DFT results

We ran DFT (PBEsol) on Zr transport along the coincidence interface of Ru(0001) with TiN(111), Ti-terminated (matched at 16:13 surface cells, rotated by 13.9°, TiN strained by 0.3% and 0.3%) (remark: the same calculation in r2SCAN missed its lab check; an idealized interface) and found that its Em of the substitutional Zr–Ru vacancy pair along [21̄1̄0] is 2.74 eV and its Em of the substitutional Zr–Ru vacancy pair along [011̄0] is 2.74 eV.